We ran r2SCAN + transition-state theory on oxygen vacancy occupied by one hydrogen atom in low-density amorphous InGaZnO<sub>4</sub> (ρ = 4.75 g/cm³) (mean over sites) (remark: a learned potential made the glass; not checked against measurements) and found that its log10 hopping rate [s⁻¹], easiest (lowest-E<sub>a</sub>) H hop among metals, charge +1, 100 °C is -6.2 and its log10 hopping rate [s⁻¹], easiest (lowest-E<sub>a</sub>) H hop among metals, charge +1, 250 °C is -0.4.